Computed values

Task: estimate the HSE06 on r²SCAN geometries result for an O atom (bonded to 3 In and 1 Ga; 3.45 Å from the defect) at interstitial H (charge -1; as a hydroxyl; nearest metals Ga at 2.4 Å, In at 2.8 Å, Ga at 2.9 Å, Ga at 3.1 Å and Ga at 3.4 Å) in amorphous In-Ga mixed oxide with a molar In-to-Ga ratio of 1:2 (remark: such values missed their lab check; a learned potential made the glass; metals trap two of the electrons, and in HSE06 such forms are almost never as stable as charge +1; the sign means little, as η is near 1).
Answer: oxygen-17 quadrupolar coupling C_Q 2.16 MHz